DFT results

With DFT (r2SCAN), we obtain for Ni2Sr3H9 (No. 164) a first-step weight loss due to H2 release of 0.09 %.
With DFT (r2SCAN), we obtain for Sr2H2ICl (No. 99) a total magnetic moment per atom of 0.00 μB/atom.
With DFT (r2SCAN), we obtain for SnGa2MgN4 (No. 121) a bulk modulus B0 of 163 GPa.
With hybrid DFT (HSE06), we obtain for GaHg2AgS4 (No. 121) a calculated band-gap energy of 1.19 eV.
With hybrid DFT (HSE06), we obtain for ordered CaSiAs0.5P1.5 (No. 35) a calculated smallest direct band-gap energy Eg,dir of 0.77 eV.
Calculations on Ca7Ge3N2 (Cmmm) with DFT (r2SCAN) yield a bulk modulus B0 of 53 GPa.
Calculations on WBa3N3 (No. 176) with r2SCAN+DMFT at 600 K yield a magnetic-ion share of the DMFT DOS at the gap edge where that share is smaller (0 if gapless or if a wide band sets the gap) of 0.00 %.
Calculations on Mg7Sr6H26 (No. 12) with DFT (r2SCAN) yield a calculated band-gap energy of 3.49 eV.